According to r²SCAN, MgCd2O3 (C2/m) has an atomic volume of 11.8 Å3/atom.